First-principles data

protolytic elimination of HF from Ru(OH)2F3 + H2O to form Ru(OH)3F2 in the gas phase; CCSD(T)//ωB97X-D3(BJ) (remark: the same calculation in ωB97M-V missed its lab check on transition metals' reaction enthalpies); heat of reaction ΔH at 298 K -31.2 kJ mol⁻¹
the gas-phase protolysis Nb(OH)Cl4 + H2O → Nb(OH)2Cl3 + HCl; PBE0-D3(BJ)//ωB97X-D3(BJ) (remark: the same calculation in ωB97M-V missed its lab check on transition metals' reaction enthalpies); heat of reaction ΔH at 298 K 0.2 kJ mol⁻¹
the gas-phase oxidative addition Ir(Me-amd)(CO) + HI → IrH(Me-amd)I(CO), Me-amd: N,N'-dimethylacetamidinate; r2SCAN-D4//ωB97X-D3(BJ) (remark: the same calculation in ωB97M-V missed its lab check on transition metals' reaction enthalpies); heat of reaction ΔH at 298 K -257.2 kJ mol⁻¹
addition reaction WOF4 + BCl3 → W(BCl2O)ClF4 in the gas phase; CCSD(T)//ωB97X-D3(BJ) (remark: not checked against measurements); heat of reaction ΔH at 298 K -32.5 kJ mol⁻¹
the gas-phase abstraction W((CH3)3CN)2(N(CH3)2)2 + H → W((CH3)3CN)2(CH3NCH2)(N(CH3)2) + H2; r2SCAN-D4//ωB97X-D3(BJ) (remark: the same calculation in ωB97M-V missed its lab check on transition metals' reaction enthalpies); heat of reaction ΔH at 298 K -73.6 kJ mol⁻¹
gas-phase ligand exchange between TiH2F2 and BH3 to form TiH3F and BH2F; CCSD(T)//ωB97X-D3(BJ) (remark: not checked against measurements); heat of reaction ΔH at 298 K 87.2 kJ mol⁻¹
protolytic elimination of HF from W(NH2)2F4 + NH3 to form W(NH2)3F3 in the gas phase; PW6B95-D3(BJ)//ωB97X-D3(BJ) (remark: the same calculation in ωB97M-V missed its lab check on transition metals' reaction enthalpies); heat of reaction ΔH at 298 K 44.0 kJ mol⁻¹
gas-phase ligand exchange between Al(CH3)2Cl and SiCl(CH3)3 to form Al(CH3)Cl2 and Si(CH3)4; r2SCAN-D4//ωB97X-D3(BJ) (remark: not checked against measurements); heat of reaction ΔH at 298 K -43.8 kJ mol⁻¹
gas-phase exchange SiH2(OCH3)2 + SiH4 = 2 SiH3OCH3; r2SCAN-D4//ωB97X-D3(BJ) (remark: not checked against measurements); heat of reaction ΔH at 298 K 30.5 kJ mol⁻¹
the gas-phase reaction MoO2(acac)2 + cyclo[NHSiH2NHSiH2] → MoO2(NHSiH2NHSiH2OC(CH3)(CHC(O)(CH3)))(acac), second reactant: a molecular model of a silazane ring of two Si; surface modeled: silicon nitride; acac: acetylacetonate; r2SCAN-D4//ωB97X-D3(BJ) (remark: not checked against measurements; a structure keeps a stray imaginary mode); heat of reaction ΔH at 298 K -65.9 kJ mol⁻¹
bimolecular gas-phase insertion step GeH2 + Sn(CH3)4 → Sn(GeH2CH3)(CH3)3; r2SCAN-D4//ωB97X-D3(BJ); heat of reaction ΔH at 298 K -217.8 kJ mol⁻¹
the gas-phase protolysis MoH3Cl + H2 → MoH4 + HCl; CCSD(T)//ωB97X-D3(BJ) (remark: the same calculation in ωB97M-V missed its lab check on transition metals' reaction enthalpies); heat of reaction ΔH at 298 K 150.1 kJ mol⁻¹
protolytic elimination of HCl from InHCl2 + H2 to form InH2Cl in the gas phase; PW6B95-D3(BJ)//ωB97X-D3(BJ); heat of reaction ΔH at 298 K 98.4 kJ mol⁻¹
gas-phase ligand exchange between MoO2Br2 and GeH4 to form MoH(O)2Br and GeH3Br; PBE0-D3(BJ)//ωB97X-D3(BJ) (remark: not checked against measurements); heat of reaction ΔH at 298 K 62.5 kJ mol⁻¹
gas-phase protolysis Ir(EtCp)(CO)2 + N2H4 → Ir(NH2NH)(CO)2 + EtCpH, EtCpH: 1-ethylcyclopentadiene; PW6B95-D3(BJ)//ωB97X-D3(BJ) (remark: the same calculation in ωB97M-V missed its lab check on transition metals' reaction enthalpies); heat of reaction ΔH at 298 K 93.1 kJ mol⁻¹
protolytic elimination of H2 from IrH(PF3)4 + HCl to form IrCl(PF3)4 in the gas phase; ωB97M-V//ωB97X-D3(BJ) (remark: this method missed its lab check on transition metals' reaction enthalpies); heat of reaction ΔH at 298 K 24.2 kJ mol⁻¹; Gibbs free energy of the products relative to the reactants at 100 °C and 1 bar 39.6 kJ mol⁻¹; Gibbs free energy of the products relative to the reactants at 200 °C and 1 bar 43.7 kJ mol⁻¹; Gibbs free energy of the products relative to the reactants at 300 °C and 1 bar 47.7 kJ mol⁻¹; Gibbs free energy of the products relative to the reactants at 400 °C and 1 bar 51.6 kJ mol⁻¹